Simulation summary

Crystal, Space group, Case, Method, Remark, Result
rock salt magnesium oxide, -, "Ti incorporated on the Mg sublattice adjacent to a vacant Mg site (Ti_Mg–Va_Mg), charge +1, spin 1/2, about Cs symmetry, nucleus: O with 6 Mg at 2.08 to 2.14 Å, 2.94 Å from the atom with the most spin, mean of 2 alike", HSE, "HSE06, which gave the structure, may spread the hole too far", principal ¹⁷O hyperfine value (smallest in size) 2.85 MHz; principal ¹⁷O hyperfine value (middle in size) 2.88 MHz; principal ¹⁷O hyperfine value (largest in size) -12.1 MHz; core-polarization part of the isotropic ¹⁷O hyperfine coupling 3.98 MHz
amorphous In-Ga-Zn-O (In:Ga:Zn = 3:2:1), -, "O atom (bonded to 1 In, 1 Ga and 2 Zn; 2.75 Å from the defect) at interstitial H (charge -1; as H on metal; nearest metals Zn at 1.7 Å, Zn at 1.8 Å, Ga at 3.1 Å, Zn at 3.1 Å and Ga at 3.2 Å)", HSE06 on r²SCAN geometries, such values missed their lab check; a learned potential made the glass; usually not the lowest form at this charge, quadrupole coupling C_Q of ¹⁷O -3.30 MHz
Sb_W in a-W₃₆Si₁₄N₅₀, -, mean over sites, PBEsol on r²SCAN geometries, not checked against measurements; a learned potential made the glass; only 1 site gave a value; sites were chosen for an easy hop of the host's atom, binding energy to a neighbouring W vacancy (positive if they attract) 0.80 eV; activation energy of the vacancy hop relative to W's own (barrier difference less binding) -0.51 eV
ditungsten nitride (W₂N), "I4₁/amd, No. 141", "freestanding 0.39-nm-thick (001)-oriented thin film, 6 atomic layers, both faces W-terminated and cut 0.14 Å above the next N layer, 300 K, current along the less conductive in-plane <100> axis", r²SCAN, not checked against measurements, ballistic conductance per width (Fermi level shifted by -0.2 eV) 1.81 G₀/nm; ballistic conductance per width (Fermi level shifted by -0.1 eV) 1.31 G₀/nm; ballistic conductance per width (Fermi level shifted by +0.1 eV) 2.90 G₀/nm; ballistic conductance per width (Fermi level shifted by +0.2 eV) 2.87 G₀/nm
beta-silicon nitride, -, "Tc incorporated on the Si sublattice (Tc_Si), charge -2, spin 1/2, about C1 symmetry, nucleus: N with 2 Si at 1.64 to 1.65 Å and 1 Tc at 1.96 Å, 1.96 Å from the atom with the most spin", PBEsol on HSE06 geometries, -, isotropic ¹⁴N hyperfine coupling a 3.73 MHz; axial ¹⁴N hyperfine coupling b (A∥ = a + 2b) 2.78 MHz; quadrupole coupling eQVzz/h of ¹⁴N 0.74 MHz; net spin on the atom (in its Voronoi cell) 0.062 electrons
reactant complex of the gas-phase addition MoO2(acac)2 + N2H4 → MoO(NH2NH)(acac)2(OH), -, singlet; acac: acetylacetonate, ωB97X-D3(BJ), -, H-N distance (bond that the reaction breaks) 1.02 Å; H-N Mayer bond order (bond that the reaction breaks) 0.97; Mo-N distance (bond that the reaction forms) 3.93 Å; Mo-N Mayer bond order (bond that the reaction forms) 0.00; H-O distance (bond that the reaction forms) 2.32 Å; H-O Mayer bond order (bond that the reaction forms) 0.00
the reactant complex of the gas-phase protolysis Ir(EtCp)(CO)2 + HCOOH → Ir(HCOO)(CO)2 + EtCpH, -, singlet; EtCpH: 1-ethylcyclopentadiene, ωB97X-D3(BJ), -, H-C distance (bond that the reaction forms) 3.09 Å; H-C Mayer bond order (bond that the reaction forms) 0.02
gaseous Pt(acac)2, -, name: bis(acetylacetonato)platinum, binary-encounter-Bethe (BEB) theory on G0W0 levels//ωB97X-D3(BJ), not checked against measurements, total electron-impact ionization cross section at 50 eV 37.6 Å²; total electron-impact ionization cross section at 70 eV 40.1 Å²; total electron-impact ionization cross section at 100 eV 39.4 Å²; total electron-impact ionization cross section at 200 eV 31.9 Å²; total electron-impact ionization cross section at 500 eV 19.1 Å²; total electron-impact ionization cross section at 1000 eV 11.7 Å²
HI(ads) → H(ads) + I(ads) over Ru(0001) at 6.9 nm⁻² CH₃ precoverage, -, 1.02 nm² cell, r²SCAN+rVV10//rev-vdW-DF2, the same calculation in rev-vdW-DF2 missed its lab check on clean surfaces' barriers; the saddle has no imaginary mode on a rigid slab; the saddle is mainly another motion than the bond's breaking, activation barrier from the adsorbed reactant 0.21 eV; reverse activation barrier from the separately adsorbed products 2.53 eV
"BSG (Si₃₀B₈O₇₂, B:Si = 4:15)", -, "reaction B-O + HCl → B-Cl + H-O of one molecule with one B-O bond, at one 1.36 Å bond picked as typical, with the attacked B bonded to 3 O, and the leaving O to 1 B and 1 Si at an angle of 149° to the bond", r²SCAN on r²SCAN+rVV10 geometries, "barely checked against measurements; the glass is a bond-switching model; probably about 0.2 eV too low, to judge by coupled cluster on molecules; the attacked bond doesn't fully break", transition-state energy (relative to the free gas and the empty glass) 1.10 eV; activation barrier (from the molecule's lowest state beside the bond) 1.12 eV
gas-phase dissociation SePh2 → SePh + Ph, -, -, B2GP-PLYP-D3(BJ)//ωB97X-D3(BJ), not checked against measurements, bond dissociation energy at 0 K 3.18 eV
hafnium oxide (HfO₂), "Pca2₁, No. 29", "N incorporated on the O sublattice adjacent to N incorporated on the O sublattice (N_O–N_O), charge -1, spin 1/2, on the O site with 3 Hf at a mean 2.10 Å and the O site with 4 Hf at a mean 2.18 Å, about C1 symmetry, nucleus: O with 4 Hf at 2.12 to 2.26 Å, 2.8 Å from the atom with the most spin", PBEsol on HSE06 geometries, this charge is never the stable one; the electron may be partly the host's own, isotropic ¹⁷O hyperfine coupling a -6.91 MHz; axial ¹⁷O hyperfine coupling b (A∥ = a + 2b) -4.73 MHz; quadrupole coupling eQVzz/h of ¹⁷O -1.11 MHz; net spin on the atom (in its Voronoi cell) 0.030 electrons